First-principles data

* C10H6Tl2F4N4 in C2/m, at 3 GPa: rVV10 computed Eg^dir 1.339 eV